C–N bond cleavage in chemisorbed CN, leaving C and N adatoms on Mo(110) by harmonic transition-state theory on rev-vdW-DF2 (remark: this method missed its lab check on barriers) => log10 k_fwd (s⁻¹) at 200 °C -1.8, log10 k_fwd (s⁻¹) at 300 °C 0.8, log10 k_fwd (s⁻¹) at 400 °C 2.7, log10 of the backward rate constant in site⁻¹ s⁻¹ at 300 °C and unit coverages -4.1
HCOO* → HCO* + O* on Ru(10-15) by harmonic transition-state theory on optB88-vdW//rev-vdW-DF2 (remark: the same calculation in rev-vdW-DF2 missed its lab check on barriers; a much lower path may exist) => log10 k_fwd (s⁻¹) at 200 °C -0.1, log10 k_fwd (s⁻¹) at 300 °C 2.0, log10 k_fwd (s⁻¹) at 400 °C 3.6, log10 of the backward rate constant in site⁻¹ s⁻¹ at 300 °C and unit coverages 1.3